First-principles data

Crystal, Space group, Case, Theory, Calculated band gap [eV]
BaAu3Si, R3m, -, DFT-HSE06, 0.00
CrAlB, P2/m, -, DFT-PBEsol, 0.00
La2AsTe, P4/mmm, "(1 1 0) slab, 9.4 Å film", DFT-PBEsol, 0.00
Y2IrNi, Amm2, -, DFT (LDA), 0.00
YCuPb, -, "(10-10) film, about 8 Å thick", DFT-r2SCAN, 0.00
LiLaGe2, Pnma, -, DFT-PBEsol, 0.00
GeSb2Se4, R3m, "sheet, 1 layer", r2SCAN+rVV10, 0.27
RhSnTe, P2_1/c, "(0 0 1) slab, 12.0 Å film", DFT-HSE06, 0.00